Computed values

Within HSE06 (relaxed in HSE06), N on O's site in amorphous InGaZnO4 (at an O site originally bonded to Ga at 1.84 Å, Ga at 1.88 Å, Zn at 2.03 Å) (remark: a learned potential made the glass; not checked against measurements, and a related check on crystals missed; one site in one model) is found to have an O vacancy filling energy relative to ½N2 (q = 0 empty, q = -1 filled, EF at the CBM, negative if exothermic) of 0.25 eV and an O vacancy filling energy relative to ½N2 (q = +2 empty, q = -1 filled, EF at the CBM, negative if exothermic) of 0.08 eV.